Simulation summary

crystal, space group, system, theory, result
Sr4MgZn3, "Pmm2, #25", -, BEEF-vdW, DOS within ~0.4 eV of E_F 0.920 states/eV per atom
(110) HfNbMn2 surface, "P4/mmm, #123", 6.5 Å slab, r2SCAN, DOS within ~0.2 eV of E_F 0.698 states/eV per atom; spin polarization near E_F -23.94 %; largest on-site spin moment 3.064 Bohr magnetons
MgZn2HgSSe3, "Pm, #6", -, PBEsol, formation enthalpy -0.69 eV/atom
RbAuBr4, P21/c, "(001) surface, 4.4 Å film", PET-MAD-S 1.6 (machine-learned potential), surface energy σ 0.11 J m-2